When a surface Ge atom (bonded to 3 Ge, and to Al of the adsorbate; 0.3 Å below the adsorbate-free surface's top heavy atom; one of 2 alike) beside the adsorbed product of the step AlCl3 → AlCl2* + Cl* on bare Ge(100) p(2×2) surface with tilted dimers (coverage 0.78 per nm²) is calculated with HSE06 ΔSCF on r²SCAN+rVV10 geometries (remark: its lab check passed, but had no case like this; a 3p hole stands in for the 3d one; the product may have lower forms), the EB(Ge 3d5/2) (adsorbate-free surface E_vac = 0, calibrated to one experimental line) is 33.35 eV and the XPS chemical shift of Ge 3d5/2 from the substrate component is -0.47 eV.
When a substrate-free HfO2 film with a thickness of 8 cation layers, cut parallel to the (011) plane of the polar Pca21 crystal (polar axis c, with 3 × (O replaced by 2 F) on each face per 37 Å² cell) is calculated with PBEsol on r²SCAN+rVV10 geometries (remark: not checked against measurements), the ΔE_vac (P+ surface minus P− surface) is -0.56 eV.
We ran r²SCAN ΔSCF on HSE06 geometries on an O atom (bonded to 1 Ga at 1.84 Å, 1 Zn at 1.99 Å and 1 In at 2.15 Å; 2.0 Å from the defect's centre; 1.9 Å into the amorphous InGaZn4O7 from the interface) at a Zn vacancy with added H (charge -1; 1.4 Å into the amorphous InGaZn4O7 from the interface) in a stack of amorphous InGaZn4O7 with an amorphous HfO2 overlayer (remark: atoms' shifts narrowly missed their lab check; one small model of the interface; includes a wider rearrangement of the stack; the passivant doesn't stay bonded at the defect) and found that its O 1s chemical shift relative to the same atom in the absence of the defect is 0.23 eV.
We ran PBEsol on HSE06 geometries on the N_O-V_O associate in cubic yttrium oxide (charge 0, spin 1/2, about C1 symmetry, nucleus: Y with 5 O at 2.18 to 2.27 Å, 4.21 Å from the atom with the most spin) (remark: hardly checked against measurements for such a metal; the orbital term is left out, and may be large; the isotropic part lacks core polarization) and found that its ⁸⁹Y isotropic hyperfine coupling constant is -57.7 MHz and its A_dip(⁸⁹Y) (A∥ = A_iso + 2A_dip) is -5.54 MHz.
When Cu(100) with one Cu atom 3.6 Å below the surface replaced by Rh is calculated with rev-vdW-DF2 (remark: this method missed its lab check on pure metals), the Rh_Cu defect formation energy with chemical potentials from solid Rh and solid Cu is 0.00 eV and the seg. energy (ref. like site at depth 5.4 Å, negative favors this site) is 0.01 eV.
We ran HSE06 on B on Si's site next to N on O's site in HfSiO4 (I41/amd) (charge -1, spin 1/2, about Cs symmetry, nucleus: Hf with 7 O at 2.11 to 2.36 Å and 1 N at 2.24 Å, 2.24 Å from the atom with the most spin) (remark: the isotropic part lacks core polarization) and found that its isotropic component of the ¹⁷⁷Hf hyperfine tensor is -20.6 MHz and its dipolar ¹⁷⁷Hf hyperfine coupling constant T (A∥ = a_iso + 2T) is -0.55 MHz.
When the reaction NH3(g) → NH2* + H* (dissociative adsorption; NH2 goes to the In atom and H to the N atom) at two bonded surface atoms (bare In and bare N) on unpassivated clean GaN(10-10) surface (1.32 nm² cell) is calculated with HSE06-D3(BJ)//r²SCAN+rVV10 (remark: not checked against measurements), the adsorption energy before reaction (negative if bound) is -1.69 eV and the energy of the product relative to the separated reactants is -2.11 eV.
We ran PBEsol on lutetium-doped HfO2, monoclinic P21/c polymorph, 6.25% cation-site substitution, 1.56% of O sites vacant as compensation (clamped to the polar phase's (111) plane at -2% biaxial strain, in its own lowest orientation, one quasi-random Hf30Lu2O63 cell) (remark: not checked against measurements; the monoclinic phase is strongly distorted) and found that its computed band gap Eg (counting any defect levels) is 3.65 eV.
When an O atom (in C4H10GaO3; bonded to O and C) of the adsorbed product of the step O-GaEt2* + O3 → O-GaEt(OOOEt)* (earlier: GaEt3 binds at O-H and loses Et as C2H6) on (101)-oriented α-cristobalite SiO2 with a single-silanol surface concentration of 4.9 × 10¹⁴ cm⁻² (coverage 0.61 per nm²) is calculated with PBEsol ΔSCF on r²SCAN+rVV10 geometries (remark: not checked against measurements; the product may have lower forms), the BE(O 1s) − BE(O 1s, O bonded to O in O3 gas) is -3.04 eV.
When the reaction Ir(cyclo[C(CHCH3)CHCHCHCH])(cod)* → Ir(cod)* + cyclo[C(CHCH3)CHCHCHCH]* on Ir(211) (cod: 1,5-cyclooctadiene) is calculated with harmonic transition-state theory on optB88-vdW//rev-vdW-DF2 (remark: the same calculation in rev-vdW-DF2 missed its lab check on barriers; an adsorbate's ring lies on the surface, and has nearly left its metal), the log₁₀ of the forward rate constant kf (s⁻¹) at 200 °C is 6.7, the log₁₀ of the forward rate constant kf (s⁻¹) at 300 °C is 7.8 and the log₁₀ of the forward rate constant kf (s⁻¹) at 400 °C is 8.6.
We ran PBEsol on W-doped rutile TiO2 (2 W on Ti sites and 1 Ti vacancy per 16 formula units) (lowest arrangement found, stress-free, space group Fmm2, the ideal rutile cell's axes a ≤ b) (remark: not checked against measurements; functionals disagree on whether it's polar; the cell is polar, so this may be a frozen ferroelectric's response; undoped rutile TiO2 comes out much too soft; includes local shifts around the defects) and found that its ionic polarization calculated from formal charges is 4.4 μC cm⁻².
When a Si₂Ge≡Ge• centre near the SiO2/relaxed Si0.5Ge0.5(001) interface (0.5 Å into the Si0.5Ge0.5 from interface 2, total charge +1, reaction: Ge-H → bare Ge + H in a nearby bond) is calculated with HISS (remark: one path at one site in one model; the products have a lower arrangement; the same calculation in HSE06 missed its lab check), the reverse barrier is 0.67 eV.
When the reaction SiH3CH3* → SiH2CH3* + H* on Ru/Si-terminated CsCl-type RuSi(110) precovered with 14.4 Si per nm² (0.97 nm² cell) is calculated with rev-vdW-DF2 (remark: this method missed its lab check on clean surfaces' barriers; the surface itself rearranges), the reverse activation barrier from the separately adsorbed products is 1.15 eV.
When a Si atom (bonded to 4 O at 1.57 to 1.70 Å; 3.5 Å from the defect's centre; 0.9 Å into the amorphous Hf0.5Zr0.5O2 from the SiO2/Hf0.5Zr0.5O2 interface nearest the channel's lower face) at an O vacancy (charge +2; 2.3 Å into the amorphous SiO2 from the SiO2/Hf0.5Zr0.5O2 interface nearest the channel's lower face) in a stack of Hf0.5Zr0.5O2/SiO2 on Si(001) is calculated with HSE06 ΔSCF (remark: atoms' shifts narrowly missed their lab check; one small model of the interface; includes a wider rearrangement of the stack; atoms move off their sites; the frozen core made Si's shifts 12% too large in test molecules; includes this model's interface dipole), the Si 2p XPS chemical shift from the mean binding energy inside the defect-free silicon is 3.65 eV.
When the Be_Ga-Fe_Ga associate in β-gallium oxide (C2/m, No. 12) (charge -1, spin 5/2, on the Ga site with 4 O at a mean 1.84 Å and the Ga site with 6 O at a mean 2.00 Å, about C1 symmetry, nucleus: O with 2 Ga at 1.84 to 1.94 Å and 1 Fe at 1.94 Å, 1.94 Å from the atom with the most spin) is calculated with DD-PBE0 on HSE06 geometries, the isotropic ¹⁷O HFCC is -12.7 MHz, the ¹⁷O anisotropic HFCC A_aniso (A∥ = A_iso + 2A_aniso) is -2.55 MHz, the eQV_zz/h at the ¹⁷O nucleus is 4.15 MHz and the atomic spin population (Voronoi partitioning) is 0.139 electrons.
We ran r²SCAN on r²SCAN+rVV10 geometries on the adsorbed product of the step InMe3 → InMe2* + Me* on bare InAs(110) surface (coverage 0.64 per nm²) (remark: the product may have lower forms) and found that its adsorbate-induced VL shift vs. the surface before adsorption is -0.33 eV.